Q: What does ωB97X-D3(BJ) give for the RuH$_2$Cl$_2$···SiH$_3$Cl product complex formed by gas-phase ligand exchange between RuHCl$_3$ and SiH$_4$ (total electron spin 0)?
A: The internuclear distance R(Ru–Si) of the additional bond between the two reactant fragments is 2.18 angstrom, the Ru–Si Mayer BO (additional inter-reactant bond) is 1.02, the internuclear distance R(Ru–H) of the additional bond between the two reactant fragments is 1.74 angstrom, the Ru–H Mayer BO (additional inter-reactant bond) is 0.40, the H···H separation in the additional bonding interaction between the two reactants is 1.03 angstrom and the MBO(H–H) for the extra bond between the two reactants is 0.36.